Calculated properties

Within rev-vdW-DF2, the reaction AlBrCl2* → AlBrCl* + Cl* on Al-terminated γ-TiAl(110) is found to have a transition-state Al–Cl bond length for the bond being broken of 3.14 Å, an imaginary frequency of the transition state (magnitude, rigid slab) of 66 1/cm, a q_ads(TS), net Bader charge of -1.54 e and a zero-point vibrational energy correction to the forward reaction barrier of -0.01 eV.
Within rev-vdW-DF2, AlClF(ads) → AlF(ads) + Cl(ads) on IrAl(110) with mixed Al/Ir termination is found to have a transition-state Al–Cl bond length for the bond being broken of 2.66 Å, an imaginary frequency of the transition state (magnitude, rigid slab) of 102 1/cm, a q_ads(TS), net Bader charge of 0.50 e and a zero-point vibrational energy correction to the forward reaction barrier of -0.02 eV.
Al(CH3CH(CH2)CH3)2Cl* → Al(CH3CH(CH2)CH3)2* + Cl* on the Al/Ni-terminated NiAl(110) surface was studied in rev-vdW-DF2 (remark: the saddle has no imaginary mode on a rigid slab), where its transition-state Al–Cl bond length for the bond being broken equals 3.43 Å, its q_ads(TS), net Bader charge equals -0.22 e and its zero-point vibrational energy correction to the forward reaction barrier equals -0.01 eV.